| crystal | space group | functional | calculated excess of the least direct gap over the band gap by DD-RSH-CAM [eV] |
|---|---|---|---|
| C<sub>2</sub>H<sub>4</sub>B<sub>7</sub>N<sub>7</sub> | Pm, monoclinic | DD-RSH-CAM | 0.29 |
| GaAlO<sub>3</sub> | R3c, rhombohedral | DD-RSH-CAM with spin-orbit coupling | 0.07 |
| NbON (niobium oxynitride) | Pca2<sub>1</sub>, orthorhombic | DD-RSH-CAM with spin-orbit coupling | 0.00 |